Calculated properties

Al2InTi9 (space group P4/mmm), v_{Ti}^× (site 2 of 4), 24-atom simulation cell
functional: r2SCAN meta-GGA
mean outward shift of the defect site's first shell of neighbours: -0.001 Å
largest shift of a host atom: 0.051 Å

Ta5Mo2 (space group I4/mmm), (100) surface, 8.1 Å film
functional: HSE06 hybrid DFT
density of states within about 0.2 eV of the Fermi level: 0.627 states/eV per atom

ZnIrLa (space group Pnma), La_{Ir}^×, pure-element reservoirs, 24-atom supercell
functional: SevenNet-l3i5 (machine-learned potential)
formation energy: 2.6 eV

Nb3Se2 (space group I4/mmm)
functional: r2SCAN meta-GGA
density of states within about 0.2 eV of the Fermi level: 0.395 states/eV per atom

ordered MgAs0.5P3.5 (space group P1)
functional: r2SCAN+rVV10
mean electron effective mass: 0.41 electron masses

SnZrS3 (space group Pnma)
functional: r2SCAN meta-GGA
mean electron effective mass: 0.79 electron masses

W2Ti2C3 (space group R3m), Hf_{Ti} (3-fold site), substituted fraction x = 1/8
functional: GGA-PBEsol
substitution energy: 0.2 eV

Al6Fe5Mn (space group Cmmm), (0 1 0) surface, film thickness 12.1 Å
functional: GGA-PBEsol
mean distance to the nearest neighbour: 2.452 Å
distance between the film's outermost nuclei: 10.70 Å
shortest distance between two atoms: 2.401 Å

Ag5Ba3 (space group Cmcm), (0 1 0) surface, film thickness 11.6 Å
functional: r2SCAN meta-GGA
work function: 2.1 eV

AlTi2O5 (space group Cmcm), (0 0 1) surface, film thickness 19.3 Å
functional: DFT-LDA
density of states within about 0.2 eV of the Fermi level: 0.530 states/eV per atom

Ti3Te5 (space group P-1), v_{Ti}^× (site 4 of 4), 32-atom simulation cell
functional: DFT-LDA
density of states within about 0.4 eV of the Fermi level: 0.690 states/eV per atom

Pd4Sr2As3 (space group I-4m2)
functional: PET-OMAD-S (machine-learned potential)
lowest optical phonon at the zone centre (negative if imaginary): 58.56 cm⁻¹